Computed values

In₂Al₂PAsSb₂ (space group Fmm2, #42), +1% strain applied along the [100] axis
functional: HSE
frequency of the lowest Γ-point optical mode (negative values denote imaginary frequencies): 65.03 cm-1

SbRuO₃ (space group R3c, #161)
functional: r²SCAN
C33: 45.83 GPa
C44: 85.32 GPa
maximum zone-centre phonon frequency ω_max of the modelled cell: 563.5 cm-1
isotropic Poisson ratio (VRH): 0.281
vL (polycrystal): 4.282 km/s
transverse sound velocity vt of the polycrystalline aggregate: 2.363 km/s

NiZr₂Si₂ (space group Immm, #71)
functional: GGA-PBEsol
remark: without LO-TO splitting
top zone-centre optical mode: 394 cm-1

ZnCoZr (space group Cmcm, #63)
functional: MACE-MPA-0 (machine-learned potential)
remark: without LO-TO splitting
top zone-centre optical mode: 231 cm-1

Ca2Rh3As (space group R-3m)
functional: optB88-vdW
N(E) within ~0.2 eV of EF: 0.526 states/eV per atom

ScCdPt2In2 (space group P-4m2)
functional: PET-OMAD-S (machine-learned potential)
volume: 21.5 Å³ per atom

KBeP (space group P-6m2)
functional: HSEsol
frequency of the lowest Γ-point optical mode (negative values denote imaginary frequencies): 131.7 cm-1

α-anhydrous beryllium sulfate
functional: PBE0@PBE
calculated lowest direct bandgap: 10.00 eV

Ru₃MnY₂Si₄ (space group C222, #21)
functional: MACE-MPA-0 (machine-learned potential)
transverse sound velocity vt of the polycrystalline aggregate: 3.103 km/s
θD^el: 402.9 K

AlIn₃As₄ (space group R3m, #160), +2.4% strain along [112̄0], no Poisson relaxation
functional: r²SCAN
E(ε) − E(0): 5.124 meV per atom
applied uniaxial stress (σ > 0 for tension): 2.480 GPa

MgBi2O6 (space group P42/mnm), +1% biaxial strain in the (001) plane
functional: LDA
E(ε) − E(0): 1.678 meV per atom
mean in-plane stress (negative in compression): 2.087 GPa

Be2Zn3Se5 (space group R3m)
functional: LDA
E_f: -0.69 eV atom⁻¹

Ru₂GeSn (space group P4/mmm, #123)
functional: PET-OMat-S (machine-learned potential)
frequency of the lowest Γ-point optical mode (negative values denote imaginary frequencies): 84.69 cm-1

ZnRuCa₂O₆ (space group I4/m, #87)
functional: MACE-MPA-0 (machine-learned potential)
frequency of the lowest Γ-point optical mode (negative values denote imaginary frequencies): -137.6 cm-1

Al₂GaIn₂Sb₅ (space group I4̄m2, #119)
functional: r²SCAN
remark: without LO-TO splitting
top zone-centre optical mode: 326 cm-1

Au₄Cr (space group C2/m, #12), ε_biax = +4.5% in the (001) plane
functional: GGA-PBEsol
lattice parameter along the a axis: 9.476 Å
lattice constant b: 4.156 Å
c-axis lattice parameter: 6.536 Å
D_calc: 16.41 g/cm³
average nearest-neighbor distance ⟨dNN⟩: 2.786 Å
shortest Cr–neighbor distance in the first coordination shell: 2.779 Å